DFT results

Ta2CN(11-20) (P3m1) (film 4.8 angstroms in thickness) was studied in PBEsol, where its specific surface energy equals 1.72 J/m^2.
Within SOGGA, YScCu(110) (I4mm) (film 11.7 angstroms in thickness) (remark: doubtful: it includes the strain energy of another functional's geometry) is found to have a specific surface energy of 1.21 J/m^2.
Within PBEsol, Be2Hf(11-20) (P6/mmm) (film 3.8 angstroms in thickness) is found to have a specific surface energy of 2.58 J/m^2.
Within HSE12s, Ru3CuAl2(10-10) (P-3m1) (film 14.5 angstroms in thickness) (remark: doubtful: it includes the strain energy of another functional's geometry) is found to have a specific surface energy of 2.30 J/m^2.
Within rMS-RPBEl, Nb2Ni7(001) (C2/m) (film 5.9 angstroms in thickness) (remark: doubtful: it includes the strain energy of another functional's geometry) is found to have a specific surface energy of 2.54 J/m^2.
RhNi3Si2(010) (Pmc2_1) (film 13.8 angstroms in thickness) was studied in r2SCAN, where its specific surface energy equals 2.26 J/m^2.
MgSn2Sb2(100) (Cmc2_1) (film 7.1 angstroms in thickness) was studied in r2SCAN, where its specific surface energy equals 0.39 J/m^2.
Within PBEsol, RuPt2Ni2Al5(110) (P4mm) (film 6.4 angstroms in thickness) is found to have a specific surface energy of 1.67 J/m^2.
The (100) surface of SrNiGe3 (I4mm) (4.3 Å film) was studied in PBEsol, where its specific surface energy equals 0.93 J/m^2.
The (001) surface of LaPtGe2 (Cmcm) (11.0 Å film) was studied in PBEsol, where its specific surface energy equals 1.10 J/m^2.
SrPd2Au4(100) (I4/mmm) (film 3.5 angstroms in thickness) was studied in HSE06 (remark: doubtful: it includes the strain energy of another functional's geometry), where its specific surface energy equals 1.12 J/m^2.
Within rev-vdW-DF2, CuZn2Al(100) (I4/mmm) (film 5.6 angstroms in thickness) (remark: doubtful: it includes the strain energy of another functional's geometry) is found to have a specific surface energy of 1.16 J/m^2.
WRuNi2(100) (I-4m2) (film 7.4 angstroms in thickness) was studied in HSE03 (remark: doubtful: it includes the strain energy of another functional's geometry), where its specific surface energy equals 3.04 J/m^2.
Mg2SiO4(001) (Fddd) (film 13.5 angstroms in thickness) was studied in HISS (remark: doubtful: it includes the strain energy of another functional's geometry), where its specific surface energy equals 1.25 J/m^2.
Hf5C4N(100) (C2/m) (film 18.7 angstroms in thickness) was studied in r2SCAN, where its specific surface energy equals 4.25 J/m^2.
Within r2SCAN, HfO2(100) (C2/m) (film 10.3 angstroms in thickness) is found to have a specific surface energy of 1.22 J/m^2.